DFT results

r²SCAN+rVV10 gives RhPbKBr6 [P-31c, #163] a K 3p orbital occupancy per atom of 6.0, a K 3p-band center vs. VBM (occupied states) of -12.71 eV, a Pb 6s orbital occupancy per atom of 2.0, a Pb 6s-band center vs. VBM (occupied states) of -6.75 eV, a Pb 6p orbital occupancy per atom of 1.4 and a Rh 4d orbital occupancy per atom of 7.8.
DFT-r2SCAN predicts that BaGe2O5 [Cmce, #64] has an O 2p orbital occupancy per atom of 5.1 and an O 2p-band center vs. VBM (occupied states) of -2.58 eV.
DFT-r2SCAN predicts that MgAu2In [Pmmn] has an Au 5d orbital occupancy per atom of 9.7, an occupied Au 5d band centre relative to EF of -5.07 eV, an In 5s orbital occupancy per atom of 1.4, an occupied In 5s band centre relative to EF of -6.17 eV, an In 5p orbital occupancy per atom of 2.9 and an occupied In 5p band centre relative to EF of -3.73 eV.
DFT-r2SCAN predicts that HfIrSn [P-62m] has a Hf 5d orbital occupancy per atom of 2.9, an occupied Hf 5d band centre relative to EF of -3.06 eV, an Ir 5d orbital occupancy per atom of 8.1, an occupied Ir 5d band centre relative to EF of -3.30 eV, a Sn 5s orbital occupancy per atom of 1.3 and an occupied Sn 5s band centre relative to EF of -8.80 eV.
DFT-r2SCAN gives AlMoSi [P3_212, #153] a Mo 4d orbital occupancy per atom of 5.6, an occupied Mo 4d band centre relative to EF of -2.44 eV, an Al 3p orbital occupancy per atom of 2.0, an occupied Al 3p band centre relative to EF of -4.23 eV, a Si 3p orbital occupancy per atom of 2.7 and an occupied Si 3p band centre relative to EF of -3.91 eV.
r²SCAN+rVV10 gives Sr2Au2SbP [P-6m2] an Au 5d orbital occupancy per atom of 9.7, an occupied Au 5d band centre relative to EF of -5.51 eV, a Sb 5s orbital occupancy per atom of 1.7, an occupied Sb 5s band centre relative to EF of -10.24 eV, a Sb 5p orbital occupancy per atom of 4.4 and an occupied Sb 5p band centre relative to EF of -3.33 eV.
DFT-r2SCAN gives Pt2NiMg [I4/mmm, #139] a Ni 3d orbital occupancy per atom of 8.7, an occupied Ni 3d band centre relative to EF of -2.20 eV, a Pt 5d orbital occupancy per atom of 9.2 and an occupied Pt 5d band centre relative to EF of -3.42 eV.
r²SCAN+U gives Np3PbK4O12 [Im-3m, #229] a K 3p orbital occupancy per atom of 6.0, a K 3p-band center vs. VBM (occupied states) of -12.49 eV, a Pb 6s orbital occupancy per atom of 1.8, a Pb 6s-band center vs. VBM (occupied states) of -5.35 eV, a Pb 6p orbital occupancy per atom of 0.8 and a Pb 6p-band center vs. VBM (occupied states) of -3.82 eV.